{"formula": "LiInS₂", "sg": "P3m1", "xc": "GGA-PBE", "lowest zone-center optical phonon frequency (negative if imaginary) [1/cm]": 60.78}
{"formula": "Pb2GeSi", "sg": "R3m", "xc": "TPSS", "cell volume per atom [Å3/atom]": 28.4}
{"formula": "MnFeAlAs", "sg": "P2₁", "case": "ε = +2% along [100], all other strain components zero", "xc": "GGA-PBEsol", "average nearest-neighbor distance [angstrom]": 2.359, "shortest Mn nearest-neighbour distance [angstrom]": 2.366, "maximum distance from Mn to its first-shell neighbors [angstrom]": 3.020}
{"formula": "SbPbPO₆", "sg": "P312", "xc": "GGA-PBE", "me* [m₀]": 0.39}